At the GGA-PBE level, cesium bismuth tantalum chloride (Cs4BiTaCl12) (R-3m, No. 166) ((0001)-plane biaxial strain: +0.5%) (remark: doubtful: the result may have an error that comes from the set-up or the analysis) shows an electron band mass of 5.16 mₑ.

According to r2SCAN meta-GGA, lead titanium tin oxide (Pb3Ti2SnO9) (Cm, No. 8) (remark: doubtful) has an electron band mass of 1.51 mₑ.

At the rVV10 level, strontium zirconium tin oxide (Sr2ZrSnO6) (Fm-3m, No. 225) shows an electron band mass of 0.37 mₑ.

According to DFT-LDA, beta-Zr2N2S ([1-100], [11-20] shear strain component = +0.75%) has an electron band mass of 0.42 mₑ.

At the GGA-PBE level, MgCd2Se3 (Imm2) shows an electron band mass of 0.12 mₑ.

At the GGA-PBE level, WMoSe2Te2 (Imm2, No. 44) (uniaxial [001] strain of +1%) shows an electron band mass of 0.52 mₑ.

According to PBE+D3(BJ), CaZnCl4 (P2/m) has an electron band mass of 0.46 mₑ.

At the PBE+D3(BJ) level, LiOH (P4/nmm) (+1% biaxial strain in the (001) plane) shows an electron band mass of 0.67 mₑ.

At the GLLB-SC level, GaPSe4 (I-4, No. 82) ((001)-plane biaxial strain: -3.6%) shows an electron band mass of 0.75 mₑ.

According to GGA-PBEsol, ZrGeO4 (I-4m2, No. 119) has an electron band mass of 0.60 mₑ.

According to r2SCAN meta-GGA, barium zirconium titanium oxide (Ba2ZrTiO6) (Fm-3m, No. 225) has an electron band mass of 0.66 mₑ.

According to GGA-PBEsol, ordered In0.25Al0.75N (Cm, No. 8) (uniaxial [010] strain of -1.5%) has an electron band mass of 0.24 mₑ.

At the GGA-PBE level, ScInN2 (R-3m) (+1.5% uniaxial strain along [0001]) (remark: doubtful) shows an electron band mass of 0.68 mₑ.

According to GGA-PBE, ordered Si0.5Ge2.5N4 (I-4, No. 82) has an electron band mass of 0.25 mₑ.

At the GGA-PBEsol level, indium gallium aluminum phosphide (InGa2Al2P5) (R3m, No. 160) (remark: doubtful) shows an electron band mass of 0.36 mₑ.

According to GGA-PBEsol, gallium lutetium oxide (GaLu3O6) (R3, No. 146) has an electron band mass of 0.36 mₑ.